Task: estimate the HSE06 with r2SCAN's spin-orbit shift result for WTeS on PtSe2.
Answer: computed lower sheet's gap 1.74 eV and computed upper sheet's gap 1.65 eV

Task: estimate the r2SCAN+rVV10 result for Cd (0001)/Mo (111).
Answer: work of separation 2.60 J/m², shortest distance across 2.78 Å and contact potential -0.0431 eV